Computed values

compound  case  method  remark  initial-state oxygen 1s core-electron binding energy minus its mean value in the film without defects [eV]  ΔE_B(O 1s, initial state) with respect to the same site in the defect-free cell [eV]
amorphous InGaZnO₄ quenched at 3 K/ps  O atom (bonded to 2 In, 1 Ga and 1 Zn; 2.71 Å from the defect) at interstitial H (charge -1; as H on metal; nearest metals Zn at 1.6 Å, Zn at 1.9 Å, In at 2.5 Å, Zn at 2.7 Å and In at 2.8 Å)  r2SCAN  not checked against measurements; a learned potential made the glass; usually not the lowest form at this charge; includes a lasting rearrangement of the glass; without the cell's charged background, about 0.2 eV higher per unit of positive charge; with the core hole its sign may differ  0.10  0.04